First-principles data

DFT-LDA predicts that monoclinic TiSnSe4 (P2/m, #10) (on the lattice of ZrSnSe4) has an electronic density of states at the Fermi level N(EF) of 0.310 states/eV per atom. DFT (PBE) gives LiAg3 (P63/mmc) (+2% biaxial strain in the (0001) plane) an electronic density of states at the Fermi level N(EF) of 0.300 states/eV per atom, a strain-induced change in total energy of 5.862 meV per atom and an average in-plane normal stress (+ tensile, − compressive) of 2.323 GPa. r2SCAN+rVV10 predicts that rhombohedral LaBiFe2O6 (R3, #146) has an electronic density of states at the Fermi level N(EF) of 0.476 states/eV per atom, a spin polarization near the Fermi level of -100 % and a highest spin magnetic moment among all atomic sites of 3.864 Bohr magnetons. DFT (PBEsol) gives orthorhombic titanium digermanide (Immm, #71) an electronic density of states at the Fermi level N(EF) of 0.602 states/eV per atom and an average Fermi velocity of 5.575 10⁵ m/s. r2SCAN meta-GGA gives tetragonal Sr2NbPbO6 (P4/mmm, #123) an electronic density of states at the Fermi level N(EF) of 0.083 states/eV per atom. r2SCAN+rVV10 predicts that TaN (P63mc) has an electronic density of states at the Fermi level N(EF) of 0.188 states/eV per atom, an average Fermi velocity of 2.441 10⁵ m/s and a ΔE (vs. P-62m phase) of 461.5 meV per atom. SCAN predicts that cubic perovskite SrNbO3 (Pm-3m) (+2.4% biaxial strain in the (001) plane) (remark: doubtful: the k-mesh, or the interpolation on it, may be too coarse) has an electronic density of states at the Fermi level N(EF) of 0.263 states/eV per atom. RPBE gives cubic Li2PdIn (F-43m, #216) (-1% uniaxial strain along [111]) an electronic density of states at the Fermi level N(EF) of 0.390 states/eV per atom, an average Fermi velocity of 8.630 10⁵ m/s, a strain-induced change in total energy of 0.452 meV per atom and a σ (uniaxial, tension positive) of -0.891 GPa.